First-principles data

Crystal & Space group & Case & Method & Remark & Result \\
\hline
vitreous Hf$_{2}$Si$_{2}$O$_{5}$N$_{2}$ & - & reaction Hf-N + HCl → Hf-Cl + H-N of one molecule with one Hf-N bond, at one 2.55 Å bond picked as typical, with the attacked Hf bonded to 3 N and 3 O, and the leaving N to 2 Si and 2 Hf at angles of 94°, 97° and 132° to the bond & PBE0-D3(BJ) on r2SCAN+rVV10 geometries & a learned potential made the glass & calculated gamma-point energy gap of the simulation cell before exposure to the molecule 4.85 eV \\
MoO2Cl adsorbed on Si-terminated Mo3Si(110) precovered with 11.8 O per nm² & - & 1.35 nm² cell & optB88-vdW//rev-vdW-DF2 & the same calculation in rev-vdW-DF2 missed its lab check on clean surfaces; the surface itself rearranges; the layer rearranges into a higher form than its reference, and a lower one may exist; the layer has a lower arrangement that the search missed; the clean surface was searched harder than the layer & adsorption energy penalty vs. the clean surface (positive = weaker binding) 0.45 eV \\
2H-WSe2 & P63/mmc & Mo on W's site next to P on Se's site, 2H polytype, at the measured lattice, charge 0, Cs symmetry, local vibrational mode: the 2nd highest of 3, mainly a stretch of W-P & RPBE & - & harmonic vibrational frequency 349 cm-1 \\
amorphous Ga-Zn oxide (Ga:Zn = 1:2) & - & Ga atom (bonded to 4 O at 1.82 to 1.94 Å), defect-free, quenched sample 4 & r2SCAN with semicore states & such values missed their lab check; a learned potential made the glass & C_Q(⁷¹Ga) 26.7 MHz \\
HZO & Pc & yttrium-for-zirconium substitution adjacent to a titanium-for-hafnium substitution, polar orthorhombic phase, Hf and Zr in alternate (001) planes, charge 0, spin 1/2, about C1 symmetry, nucleus: Hf with 7 O at 2.09 to 2.25 Å, 2.11 Å from the atom with the most spin & HSE06 & hardly checked against measurements for such a metal; a lower, rearranged state exists; the isotropic part lacks core polarization & hafnium-177 hyperfine interaction tensor eigenvalue closest to zero -13.5 MHz; principal component of A(¹⁷⁷Hf) with the second-largest magnitude -13.8 MHz; ¹⁷⁷Hf HFC principal value A$_{ii}$ (greatest in magnitude) -14.8 MHz \\
Pd diffusion along the coincidence interface of Rh(111) with Al-terminated α-Al2O3(0001) & - & matched at 3:1 surface cells, rotated by 30°, Al2O3 strained by -2.2% and -2.2% & RPBE & the same calculation in r2SCAN missed its lab check; an idealized interface; the cell's two interfaces act on each other across the thin layer & activation energy for diffusion along [$\bar{1}$01] (including any defect formation energy) 2.30 eV; activation energy for diffusion along [1$\bar{2}$1] (including any defect formation energy) 2.30 eV; activation energy in the easiest direction minus the bulk value -1.01 eV; E$_{a}$,gb(min) − E$_{a}$,bulk + ΔE$_{seg}$ -1.22 eV \\
the aqueous cleavage of the Ge-O bond of Ge(GeH3)(OH)2-OGeH3 (a cluster model of germanium's native oxide) by H3PO4 & - & 3 further explicit waters, etchant at 1 mol/L, associative path & r2SCAN-D4/SMD//B3LYP-D4 & this method missed its lab check; no saddle was found, so a constrained structure stands in for it & G(TS2) − G(separated reactants) for the Ge–O bond-breaking step at 25 °C 27.0 kJ/mol \\
(Ca, Hf) co-substituted perovskite BaTiO$_{3}$ (1 Ca on Ba sites and 1 Hf on Ti sites per 8 formula units) & - & one quasi-random cell, stress-free, space group R3m & r2SCAN+rVV10 & not checked against measurements & ⟨Hf–X⟩ bond length 2.072 Å; shortest Hf–ligand distance 2.048 Å; Hf effective coordination number 6; maximum deviation of hafnium from its ideal crystallographic position 0.07 Å; maximum deviation of oxygen from its ideal crystallographic position 0.08 Å \\
one Zr atom replacing an Co atom in the topmost plane of the spin-polarized, ferromagnetic Co(0001) surface & - & - & rev-vdW-DF2 & - & height of Zr relative to the top atomic plane of the clean surface 0.58 Å; Zr displacement from the ideal lattice site 0.58 Å; distance from the zirconium atom to its nearest cobalt neighbor 2.60 Å; Bader charge on Zr 1.22 e; Δm of the slab -4.3 Bohr magnetons; maximum atomic displacement d$_{max}$ in the host 0.06 Å \\
diamond cubic silicon & Fd$\bar{3}$m & chromium in an interstitial position adjacent to a substitutional carbon dopant, net spin 5 μB at charge +1 and 4 μB at charge 0, in a metastable form at charge +1 & HISS & the pair isn't bound at some charges; the carrier changes its orbital on the way; a lower electronic state isn't ruled out; from an extrapolated curve; such barriers missed their lab check, and real ones can be far lower & classical barrier to electron trapping by the defect in charge state +1, from configuration-coordinate curves 0.06 eV \\
an O vacancy with added N near the interface of monoclinic HfO2(001) on amorphous SiO2 & - & 0.8 Å into the monoclinic HfO2 from interface 2 & HISS & one site in one model; the passivant doesn't stay bonded at the defect; includes a wider rearrangement of the stack; the same calculation in HSE06 missed its lab check & trap energy above the monoclinic HfO$_{2}$ valence band, +5/+4 transition 0.94 eV \\
the second transition state in the aqueous cleavage of the Si-C bond of SiF3-CH2CH2SiH3 (a cluster model of SiC or SiCO) by F⁻ & - & 3 further explicit waters, etchant at 1 mol/L, associative path; at this point: Si-C breaks and H transfer & ωB97M-V/SMD//B3LYP-D4 & - & WBI of the Si–C bond to the leaving group 0.35; net atomic charge of the silicon centre from intrinsic atomic orbitals 1.97 e; IAO charge q(C) of the leaving atom -0.71 e \\
Si monovacancy near the interface between Si$_{2}$N$_{2}$O and Si(001) & - & 2.3 Å into the Si from interface 1, at a site bonded to 4 Si & r²SCAN & one site in one model; a nearby site is lower; a lower state of another sort isn't counted; includes a wider rearrangement of the stack; the same calculation in HSE06 missed its lab check & E(+1/0) − E$_{V}$, with E$_{V}$ of Si 0.38 eV \\
Si–N bond cleavage in Si(OH)$_{3}$-NHSiH$_{3}$ (silicon nitride cluster model) via acid hydrolysis with aqueous H$_{3}$O⁺ & - & 1 further explicit water, etchant at 1 mol/L, associative path & DLPNO-CCSD(T)/CBS//B3LYP-D4 plus ωB97M-V/SMD solvation & this method missed its lab check; with so few waters the barrier may be far off; ωB97M-V's Si-N barriers are far below those from measured etch rates & free energy of activation ΔG$_{act}$ (25 °C, max. rise from reactants or any prior minimum) 26.6 kJ/mol; common logarithm of the transition-state theory (TST) rate per bond per second in 1 molar etchant at 25 °C 8.1 \\
hydroxylated m-ZrO$_{2}$($\bar{1}$11) at a bridging OH coverage of 4.5 nm⁻² & - & C atom (bonded to 2 H, N and C; one of 4 alike) of intact adsorbed Hf(NEtMe)4, coverage 0.75 per nm² & PBEsol ΔSCF on r2SCAN+rVV10 geometries & its lab check passed, but had no case like this; at best metastable, as a reacted form is lower; a bond of the surface opens & C 1s binding energy (referenced to the vacuum level of the adsorbate-free surface, calibrated to one measured line) 289.68 eV \\
gaseous AuMe(C2H4) & - & name: (ethylene)(methyl)gold & G0W0@ωB97X-D3(BJ)//ωB97X-D3(BJ) & not checked against measurements & ionization energy of occupied level 7, counted from the highest, degenerate levels grouped 13.4 eV; ionization energy of occupied level 8, counted from the highest, degenerate levels grouped 14.0 eV; ionization energy of occupied level 9, counted from the highest, degenerate levels grouped 15.9 eV; ionization energy of occupied level 10, counted from the highest, degenerate levels grouped 17.2 eV; ionization energy of occupied level 11, counted from the highest, degenerate levels grouped 20.6 eV; ionization energy of occupied level 12, counted from the highest, degenerate levels grouped 21.0 eV \\
periclase (magnesium oxide) & - & oxygen vacancy defect adjacent to a nitrogen-for-oxygen substitution, charge 0, spin 1/2, about C2v symmetry, nucleus: N with 6 Mg at 2.04 to 2.09 Å, part of the defect, 4.74 Å from the atom with the most spin & HSE06 & - & smallest-magnitude principal value of the ¹⁴N hyperfine tensor 5.31 MHz; ¹⁴N HFC principal value A$_{ii}$ (second largest in magnitude) 5.33 MHz; largest-magnitude principal value of the ¹⁴N hyperfine tensor 13.6 MHz; core-polarization contribution to the ¹⁴N isotropic hyperfine coupling constant -2.61 MHz \\
H-terminated diamond(111), with one H on each top C atom & - & ordered monolayer of the alkyne C12H5F17 (C-H* + R-C≡CH → C-CH=CHR*, R = 1H,1H,2H,2H-perfluorodecyl), 3.04 molecules per nm², 1 per cell & r2SCAN+rVV10 on rev-vdW-DF2 geometries & this kind of calculation missed its lab check; such changes were mostly too negative & surface-dipole contribution to the work function change on coating (vacuum-level step, no band bending) 0.57 eV \\
a-Ga-Zn-O (cation ratio Ga:Zn = 5:1) & - & O atom (bonded to 3 Ga; 3.57 Å from the defect) at interstitial H (charge -1; as a hydroxyl; nearest metals Ga at 2.5 Å, Zn at 2.5 Å, Ga at 2.6 Å, Ga at 2.7 Å and Ga at 2.9 Å) & r²SCAN & such values missed their lab check; a learned potential made the glass; metals trap two of the electrons & C_Q (e²qQ/h) of ¹⁷O 6.10 MHz; EFG asymmetry parameter η 0.37 \\
surface-hydroxylated m-HfO$_{2}$($\bar{1}$11) (2.3 OH_t and 2.3 OH_br per nm²) & - & surface Hf atom (bonded to 7 O; 1.8 Å below the adsorbate-free surface's top heavy atom) beside intact adsorbed AlMeCl2, coverage 0.76 per nm² & r2SCAN on r2SCAN+rVV10 geometries & a bond of the surface opens & ground-state QTAIM charge of Hf 2.67 e; Bader charge on Hf in the core-hole state, including the charge of the hole 2.82 e \\
Al(111)/wz-Al$_{0.67}$Sc$_{0.33}$N(0001)/Al(111) heterostructure under short-circuit conditions & - & 8 cation planes thick, ordered alloy with zigzag chains of the rarer cation, fcc Al strained to fit the film, abrupt single-domain model, polarized from bottom to top, with one N vacancy in the layer of cation plane 6 from the bottom, one per 55 Å², neutral cell & LDA on r2SCAN+rVV10 geometries & not checked against measurements; an electrode reconstructed & uncorrected energy cost of creating a vacancy, taking N$_{2}$ at 0 K as the reference state 4.79 eV \\
bare W(110) surface & - & band of the up-and-down vibration of H bonded to three W (mixed with the in-plane vibration of H bonded to three W; one mode per cell) at the reacting site after the step EtSH → SEt* + H* (EtSH dissociates at a bond to H), 1.1 nm² cell & r2SCAN+rVV10 & such values missed their lab check in r2SCAN+rVV10; the product may have lower forms & harmonic frequency 1254 cm-1; harmonic frequency with H replaced by D 887 cm-1 \\
rhombohedral lithium niobate & R3c & iron-for-niobium substitution & r²SCAN & - & local magnetic moment on the Fe atom in charge state +3, within its PAW sphere 2.19 Bohr magnetons; local magnetic moment on the Fe atom in charge state 0, within its PAW sphere 2.38 Bohr magnetons; local magnetic moment on the Fe atom in charge state -2, within its PAW sphere 4.07 Bohr magnetons; local magnetic moment on the Fe atom in charge state -3, within its PAW sphere 3.69 Bohr magnetons \\
reaction Mo(N(CH3)2)4* → Mo(CH3NCH2)(N(CH3)2)3* + H* on Mo(321) precovered with 3.0 N(CH3)2 per nm² & - & 1.67 nm² cell & RPBE//rev-vdW-DF2 & the reactant is unbound in this method, so this means little & activation energy from the adsorbed reactant 0.54 eV \\